| Formula | Case | Method | Remark | Result |
|---|---|---|---|---|
| OH⁺ + InCl(OH) + 2e⁻ fragmentation channel of gas-phase InCl(OH)2 under electron impact | - | r²SCAN-D4//ωB97X-D3(BJ) | not checked against measurements | thermochemical threshold energy at 0 K 16.33 eV |
| amorphous Si3N4 with surface densities of 4.3 NH2 and 4.3 NH per nm² | reaction N-H* + MoCl5 → N-MoCl4* + HCl at a full inhibitor layer of octylphosphonic acid (bound by OctPO3H2 + NH2* → PC8H18O3* + NH3; 4.3 per nm²), less one molecule per cell,, 1.16 nm² cell | HSE06-D3(BJ)//r²SCAN+rVV10 | not checked against measurements; its edge-sharing tetrahedra may be unusually reactive; one patch of a glass that a learned potential made; the reference layer relaxed to a lower form; the slab has a lower form | reaction energy (from the separated reactants to the separated products) 1.83 eV |
| one added water molecule (whole or as two hydroxyls) in amorphous In-Ga-Zn oxide (In:Ga:Zn = 10:1:1) | at a site beside a void where it rests at charge 0 as two hydroxyls, with O bonded to In at 2.24 Å, In at 2.24 Å, In at 2.25 Å, and O bonded to Zn at 1.95 Å, In at 2.15 Å | HISS | a learned potential made the glass; not checked against measurements, and a related check on crystals missed; one site in one model | energy as two hydroxyls less that as the whole molecule -0.46 eV |
| amorphous In2O3 (a-In2O3) | In atom (bonded to 5 O; 2.96 Å from the defect) at an O vacancy holding one H (charge +1; as H on metal; the missing O was bonded to 4 In; nearest metals In at 2.0 Å, In at 2.5 Å, In at 2.6 Å, In at 3.0 Å and In at 3.7 Å) | r2SCAN meta-GGA | not checked against measurements; a learned potential made the glass; without the cell's charged background, about 0.2 eV higher per unit of positive charge; with the core hole its sign may differ | initial-state In 1s binding-energy shift (relative to its element's mean in the defect-free film) 0.20 eV; initial-state In 1s binding-energy shift (relative to the same atom without the defect) 0.30 eV |